r²SCAN+rVV10 gives the reaction B(C2H5)3(g) → B(C2H5)2* + C2H5* (dissociative adsorption; B(C2H5)2 goes to the N rest atom and C2H5 to the Ga adatom) at an adatom and the nearest rest atom (bare Ga and bare N) on clean (2×2)-reconstructed GaN(0001̄) with gallium adatoms (lateral cell area of 1.05 nm²) a d(B–N) at the TS (bond formed) of 1.65 Å, a d(C–Ga) at the TS (bond formed) of 2.27 Å, a transition-state interatomic distance of the B–C bond broken in the reaction of 1.94 Å and a lower bound on ν‡ (imaginary mode, absolute value) of 469 cm-1.